We ran r²SCAN+rVV10 on polar orthorhombic (Pca21) Hf0.5Zr0.5O2 with Al on 6.25% of the cation sites and Ta on 6.25% of the cation sites ((001) film at 0% biaxial strain, one quasi-random Hf14Zr14Al2Ta2O64 cell) (remark: not checked against measurements) and found that its average low-frequency dielectric constant at constant strain is 23.5, its clamped out-of-plane dielectric constant of the film (static) is 25.4, its tr(ε∞)/3 is 4.86, its κ along the long axis a (static, fixed strain) is 19.6, its static dielectric tensor component ε22 at constant strain is 25.4 and its clamped static relative permittivity along the polar axis c is 25.4.

When tetragonal (P42/nmc) ZrO2 with La on 12.5% of the cation sites and W on 6.25% of the cation sites (stress-free, one quasi-random Zr26La4W2O64 cell) is calculated with HSE06 hybrid DFT (remark: the same calculation in r2SCAN+rVV10 missed its lab check; the tetragonal cell is distorted, and is tetragonal only on average; the cell is held, and may deform if free; functionals disagree widely), the average low-frequency dielectric constant at constant strain is 49.0, the smallest principal component of the clamped static dielectric tensor is 23.8, the intermediate principal static κ at fixed strain is 53.9 and the largest principal static relative permittivity ε^S is 69.2.

We ran DFT-LDA on La–Si co-doped polar o-phase HfO2 (Pca2_1) with La on 12.5% and Si on 6.25% of cation sites, compensated by vacancies on 3.12% of O sites (zero pressure, one Hf26La4Si2O62 SQS) and found that its average low-frequency dielectric constant at constant strain is 24.4, its κ along the long axis a (static, fixed strain) is 22.2, its static dielectric tensor component ε22 at constant strain is 26.3 and its clamped static relative permittivity along the polar axis c is 24.7.

We ran DFT-LDA on perovskite BaTiO3 with 2 Ca for Ba and 2 Zr for Ti in 8 formula units (one quasi-random cell, stress-free, space group Cm, pseudocubic axes a ≤ b ≤ c, single domain at 0 K and fixed strain) (remark: the same calculation in r2SCAN+rVV10 missed its lab check; functionals disagree over twofold along one direction; the cell is polar, so this may be a frozen ferroelectric's response) and found that its average static dielectric constant is 123, its εs along a is 171, its static relative permittivity along the b axis is 171 and its static dielectric constant along c is 27.0.